{"compound": "Rb5CuSb2", "space_group": "R-3m", "method": "HSE06", "calculated Eg (direct) [eV]": 1.57, "calculated energy gap including spin-orbit interaction [eV]": 1.29}
{"compound": "Cr1 O12 Te3", "space_group": "P2_1", "method": "HSE06", "calculated Eg (direct) [eV]": 2.89, "calculated energy gap including spin-orbit interaction [eV]": 2.88}
{"compound": "Ga1 S15 Se3 Ta1 W8", "space_group": "P-3m1", "method": "HSE06", "calculated Eg (direct) [eV]": 1.58}
{"compound": "F6 Na3 Sc1", "space_group": "P2_1/c", "method": "HSE06", "calculated Eg (direct) [eV]": 9.42}
{"compound": "Sr3ONF", "space_group": "Imm2", "method": "HSE06", "calculated Eg (direct) [eV]": 2.63, "calculated energy gap including spin-orbit interaction [eV]": 2.50, "density [g/cm³]": 4.73, "formation energy ΔEcp relative to the most competing phases [meV per atom]": 19}
{"compound": "Cs1 Ga1 S1 Te1", "space_group": "C2/c", "method": "HSE06", "calculated Eg (direct) [eV]": 3.12, "calculated energy gap including spin-orbit interaction [eV]": 2.88}
{"compound": "Ag2 Ge1 Mg1 Se4", "space_group": "P-42m", "method": "HSE06", "calculated Eg (direct) [eV]": 0.93}
{"compound": "Au1 O4 S1", "space_group": "Pbca", "method": "HSE06+D3", "calculated Eg (direct) [eV]": 3.26, "calculated energy gap including spin-orbit interaction [eV]": 3.25, "density [g/cm³]": 5.55, "formation energy ΔEcp relative to the most competing phases [meV per atom]": -84}
{"compound": "Na5Li(C2O4)3", "space_group": "P1", "method": "HSE06", "calculated Eg (direct) [eV]": 5.07}
{"compound": "O3-CoO2", "method": "HSE06+D3", "calculated Eg (direct) [eV]": 2.86, "density [g/cm³]": 5.07, "formation energy ΔEcp relative to the most competing phases [meV per atom]": 354}
{"compound": "O4 Pb1 Th1", "space_group": "P2_1/c", "method": "HSE06+D3", "calculated Eg (direct) [eV]": 2.67, "calculated energy gap including spin-orbit interaction [eV]": 2.45, "density [g/cm³]": 9.87, "formation energy ΔEcp relative to the most competing phases [meV per atom]": 71}
{"compound": "Co1 Fe1 La2 O8 Sr2", "space_group": "Amm2", "method": "HSE06", "calculated Eg (direct) [eV]": 3.87, "density [g/cm³]": 6.36, "formation energy ΔEcp relative to the most competing phases [meV per atom]": 7}
{"compound": "hexagonal MoSi2", "method": "HSE06", "calculated Eg (direct) [eV]": 1.11, "calculated energy gap including spin-orbit interaction [eV]": 0.53}
{"compound": "O2 Sn3 Sr9", "space_group": "P-3m1", "method": "HSE06", "calculated Eg (direct) [eV]": 0.34}
{"compound": "Ba1 Ge4 O9", "space_group": "P321", "method": "HSE06", "calculated Eg (direct) [eV]": 5.20, "calculated energy gap including spin-orbit interaction [eV]": 5.20}
{"compound": "Nb2 Ni1 O6", "space_group": "P4_2/mnm", "experimental value": "Nb2 Ni1 O6 (columbite-type orthorhombic, Pbcn): band gap = 2.2 eV", "method": "HSE06", "calculated Eg (direct) [eV]": 3.67, "density [g/cm³]": 5.59}